r2SCAN+D3(BJ) gives a sheet of HfV2SnS8 in Pm (2 layers) a cleaving energy of 0.39 J m-2.
r2SCAN+rVV10 gives a sheet of SnInS2Br in #11 (1L nanosheet) a cleaving energy of 0.31 J m-2.
r2SCAN+rVV10 predicts that a sheet of GeSb2Te4 in #55 (2-layer stack) has a cleaving energy of 0.39 J m-2.
DFT (LDA) predicts that a sheet of BiSbTe3 in P21/m (2 layers) has a cleaving energy of 0.29 J m-2.
rVV10 predicts that a sheet of ordered MoS0.5SeTe0.5 in #8 (3-layer stack) has a cleaving energy of 0.51 J m-2.
HSE06+D3 gives a sheet of YFBr2 in Immm (1 layer) a cleaving energy of 0.12 J m-2.
PET-OMAD-S+D3(BJ) (machine-learned potential) gives a sheet of AgHS in Aem2 (1 layer) a cleaving energy of 0.51 J m-2.
rVV10 predicts that a sheet of Th2S2SeH2 in R-3m (1 layer) has a cleaving energy of 0.36 J m-2.
r2SCAN+D3(BJ)-ATM predicts that a sheet of NbWSnS6 in #8 (2-layer stack) has a cleaving energy of 0.31 J m-2.
rVV10 predicts that a sheet of ordered ZrS0.5Se0.5Te in #6 (2-layer stack) has a cleaving energy of 0.41 J m-2.
PBEsol+D3(BJ) predicts that a sheet of Te2As2Se in #166 (1L nanosheet) has a cleaving energy of 0.81 J m-2.
HSE06+D3 predicts that a sheet of Li2PdBr6 in #162 (1L nanosheet) has a cleaving energy of 0.14 J m-2.
optB88-vdW predicts that a sheet of Hf3Se2 in I4/mmm (3 layers) has a cleaving energy of 0.52 J m-2.
r2SCAN+D3(BJ) predicts that a sheet of ZnBi2F12 in #2 (2-layer stack) has a cleaving energy of 0.28 J m-2.
rVV10 predicts that a sheet of HgB2C8N8 in #164 (1L nanosheet) has a cleaving energy of 0.37 J m-2.
PET-MAD-S 1.6+D3(BJ) (machine-learned potential) predicts that a sheet of ThNAt in #129 (1L nanosheet) has a cleaving energy of 0.36 J m-2.